First-principles data

tetragonal Co2AuTe4 (I41/amd), Se-for-Te substitution (Se_{Te}), 1-in-16 replacement; PET-MAD-S 1.6 (machine-learned potential); substitution energy -0.10 eV
trigonal Mo4SSe5Te2 (P3m1), neutral Mo-site vacancy (V_{Mo}) (site 3 of 4), 36 atoms per supercell; rev-vdW-DF2; net spin moment of the cell 0.007 μB; largest spin moment on one atom 0.001 μB
tetragonal SrRuO3 (I4/mcm); PBEsol+DMFT; largest lasting moment of a d shell in the paramagnet 1.185 μB; largest instantaneous moment of a d shell 1.839 μB
triclinic Hf5Ti3C8 (P1), neutral Ti-on-Hf antisite (Ti_{Hf}) (site 3 of 5), 48-atom supercell, referenced to the pure elements; DFT-r2SCAN; formation energy 0.36 eV
cubic Fr2NbBr6 (Fm-3m), (110) face, 15.2 Å thick; DFT-PBEsol; density of states within about 0.2 eV of the Fermi level 1.240 states/eV per atom
tetragonal MgMo4Ir5 (P4/mmm), (110) face, 3.9 Å thick; DFT-r2SCAN; work function 4.58 eV
rhombohedral FePt4 (R-3m); DFT-r2SCAN; lattice constant a 2.753 Å; lattice constant c 33.82 Å; density 18.77 g/cm³; mean distance to the nearest neighbour 2.672 Å; shortest distance between two atoms 2.619 Å
tetragonal AuAl (P4/nmm), (001) face, 10.5 Å thick; TASK; calculated band gap 0.00 eV; vs measured: bulk AuAl (monoclinic B31, P21/m): band gap 0 eV (metallic, no gap)
monoclinic Zr6N5 (C2/m), F-for-N substitution (F_{N}) (site 1 of 3), 1-in-15 replacement; DFT-r2SCAN; density of states within about 0.4 eV of the Fermi level 0.360 states/eV per atom
orthorhombic Pt5In (Cmmm); r2SCAN-L; calculated band gap 0.00 eV
monoclinic KBr2Cl (Cm), S-for-Br substitution (S_{Br}) (3-fold site), 1-in-16 replacement; DD-r2SCANH; calculated gap between filled and empty levels 3.438 eV; net spin moment of the cell 1 μB; largest spin moment on one atom 0.490 μB
tetragonal ZnAs2 (P43212), (001) face, 9.7 Å thick; DFT (LDA); ionization energy 4.97 eV